* WRh₃ [P6₃/mmc, hexagonal], titanium dopant on a tungsten site (TiW), 1 out of 6: HSE06 substitution energy -2.1 eV
* InGa3N3As [Cm], Si substituting for N (next to 3 Ga and 1 In), 1 in 12: PBEsol substitution energy 1.2 eV
* Y2SnTe4 [P-1], Pb substituting for Sn, 1 in 5: r2SCAN+rVV10+SOC (remark: doubtful: it includes the strain energy of another functional's geometry) substitution energy -0.3 eV
* HfZr₄NbN₆ [P3m1, trigonal], phosphorus dopant on a nitrogen site (PN) (site 6 of 6), 1 out of 18: HSE06 substitution energy 2.3 eV
* Rb₂Ag₂ZrS₂Se₂ [C2, monoclinic], titanium dopant on a zirconium site (TiZr), 1 out of 4: PBEsol substitution energy 0.3 eV
* NaLa2FeO6 [R-3], Co substituting for Fe, 1 in 4: PBEsol substitution energy 1.9 eV
* Pt₅Pd [P4/mmm, tetragonal], cadmium dopant on a palladium site (CdPd), 1 out of 4: HSE06 substitution energy -1.2 eV
* In₆GaAs₃Sb₄ [P1, triclinic], tellurium dopant on an arsenic site (TeAs) (next to 1 Ga and 3 In), 1 out of 6: r2SCAN (remark: doubtful) substitution energy 0.1 eV